Computed values

Within r2SCAN+rVV10, As1 Cu1 Ga2 Te2 (#119) is found to have an electron effective mass of 0.07 electron masses.
Within r2SCAN+U, Ca4 F10 V1 (#12) is found to have an electron effective mass of 6.30 electron masses.
CsAuPSe2S (C2/m) was studied in r2SCAN+rVV10, where its electron effective mass equals 0.42 electron masses.
Ge1 I8 Mn3 (#166) was studied in r2SCAN+U+rVV10, where its electron effective mass equals 0.49 electron masses.
Within r2SCAN, AgAuHF6 (P1) is found to have an electron effective mass of 9.80 electron masses.
Co2 Mn1 O6 Pa1 (#1) was studied in r2SCAN+U, where its electron effective mass equals 5.00 electron masses.
Cs3 Mo2 Rb1 S8 (#164) was studied in r2SCAN+rVV10, where its electron effective mass equals 1.90 electron masses.
Sr3CaSn4O12 (Pm) was studied in r2SCAN, where its electron effective mass equals 0.39 electron masses.
Within r2SCAN, NaSi₂O₄(OH)·H₂O (#43) is found to have an electron effective mass of 0.51 electron masses.
Ag1 Rb1 Te3 Zr1 (#11) was studied in r2SCAN+rVV10, where its electron effective mass equals 0.66 electron masses.
Within r2SCAN+rVV10, Np1 Sb2 Te6 Tl3 (#12) is found to have an electron effective mass of 0.21 electron masses.
Cu2 Nb8 O21 (#12) was studied in r2SCAN, where its electron effective mass equals 2.10 electron masses.
Within r2SCAN, Er2Ti2O5S2 (I4/mmm) is found to have an electron effective mass of 0.92 electron masses.
Within r2SCAN+rVV10, Ce1 Rb1 Se2 (#194) is found to have an electron effective mass of 17.00 electron masses.
Within r2SCAN+U, Cr1 F6 Pd1 (#2) is found to have an electron effective mass of 38.00 electron masses.
KMg2ReN4 (Pmn21) was studied in r2SCAN, where its electron effective mass equals 2.00 electron masses.
Within r2SCAN, F2 O5 Ra3 Sc2 (#139) is found to have an electron effective mass of 0.49 electron masses.
Within r2SCAN+rVV10, RbTlPaCl6 (P-31c) is found to have an electron effective mass of 19.00 electron masses.
Within r2SCAN+rVV10, Ag1 La1 S1 Sr1 Te2 (#63) is found to have an electron effective mass of 0.63 electron masses.
Cr1 Ni5 O24 P6 (#146) was studied in r2SCAN+U, where its electron effective mass equals 16.00 electron masses.
Within r2SCAN, MgZrMo3O12 (Pna21) is found to have an electron effective mass of 2.00 electron masses.
Within r2SCAN+U, Ni1 O10 Se2 V2 (#2) is found to have an electron effective mass of 5.30 electron masses.
MnSn2Te3 (Pnma) was studied in r2SCAN+rVV10, where its electron effective mass equals 1.10 electron masses.
Within r2SCAN, Al2 Ba1 O14 P4 (#2) is found to have an electron effective mass of 0.68 electron masses.
Within r2SCAN+rVV10, C12H8MnN2O4 (C2/c) is found to have an electron effective mass of 1.70 electron masses.
Within r2SCAN, Bi2 Pd1 Ru1 Zr2 (#122) is found to have an electron effective mass of 0.80 electron masses.
Within r2SCAN, double perovskite Ba₂YBiO₆ is found to have an electron effective mass of 0.52 electron masses.
F6 Na1 W1 (#2) was studied in r2SCAN+U+rVV10, where its electron effective mass equals 36.00 electron masses.
PbEuZr2O6 (Imm2) was studied in r2SCAN, where its electron effective mass equals 0.67 electron masses.
Within r2SCAN, pyrochlore La2Ti2O7 (Fd-3m) is found to have an electron effective mass of 1.30 electron masses.
Within r2SCAN, LiRhO2 (Fd-3m) is found to have an electron effective mass of 1.20 electron masses.
Dy3O4Br (Cmcm) was studied in r2SCAN, where its electron effective mass equals 0.43 electron masses.